| compound | symmetry | case | theory | remark | result |
|---|---|---|---|---|---|
| HfZrO4 | Pc | Sr on Hf's site next to Y on Hf's site, polar orthorhombic phase, Hf and Zr in alternate (001) planes, charge -1 | r2SCAN meta-GGA | - | Bader charge of O (mean over 2 atoms 4.2 Å from the defect's centre) -1.33 e |
| amorphous In-Ga oxide (In:Ga = 3:1) | - | O atom (neighbours In at 2.03 Å (which has 4 O), In at 2.18 Å (5 O), In at 2.20 Å (5 O); 2.93 Å from the defect) at an O vacancy (charge +1; the missing O was bonded to 2 In and 1 Ga; nearest metals Ga at 1.7 Å, In at 2.3 Å, In at 2.4 Å, In at 3.1 Å and Ga at 3.5 Å) | r2SCAN meta-GGA | not checked against measurements; a learned potential made the glass; this form is never the stable one in HSE06 | isotropic ¹⁷O hyperfine coupling -35.9 MHz; principal ¹⁷O hyperfine value (smallest in size) -24.9 MHz; principal ¹⁷O hyperfine value (middle in size) -25.6 MHz; principal ¹⁷O hyperfine value (largest in size) -57.2 MHz |